First-principles data

According to r2SCAN, against HSE06's band edges, an interstitial Ag atom in Al4GeO8 [No. 12] has a donor ionization energy ΔE_D from the conduction band edge of 0.57 eV, an acceptor level above the VBM of 5.38 eV and a distance of the deepest charge transition level from the closer band edge of 0.93 eV.
At the r2SCAN level, Ti2ScN3 [No. 164] shows a formation enthalpy of -2.02 eV atom⁻¹.
At the r2SCAN+U level, NiZnAs2O7 [No. 14] shows a maximum atomic magnetic moment μ_max of 1.69 Bohr magnetons, a magnetisation μ_0M of 0.00 T and a lowest energy among non-FM spin configurations, referenced to FM of -2 meV per magnetic atom.
At the r2SCAN level, the (20-21) face of SrAs2O6 [No. 162] shows a specific surface energy of 0.86 J/m2.